{"compound": "C4Si4SnTa", "space_group": "P3m1, trigonal", "method": "PBEsol", "E_form [eV atom⁻¹]": 0.16}